DFT results

bare Cu(111) vs. methylated amorphous SiO2 standing in for SiOCH, σ(Si-CH3) = 2.8 nm⁻², σ(OH) = 1.4 nm⁻², initial uptake of bis(cyclopentadienyl)cobalt after the inhibitor (dimethylamino)trimethylsilane (100 Pa; a layer with a one-molecule gap in each cell wherever it stays, which leaves SiOCH with none), precursor supplied at 10 Pa | transition-state theory on optB88-vdW//r2SCAN+rVV10 (no better than guessing on published processes) (remark: r2SCAN+rVV10 missed its lab check on sticking probabilities; first steps on ideal surfaces, not a film's selectivity; one patch of a glass that a learned potential made; the slab may have a lower form; this approach missed its lab check on selectivity; uptake on Cu(111) may be too high) | log10(R_Cu(111)/R_SiOCH) for uptake at 150 °C 6.9 | log10(R_Cu(111)/R_SiOCH) for uptake at 250 °C 4.5 | log10(R_Cu(111)/R_SiOCH) for uptake at 350 °C 3.0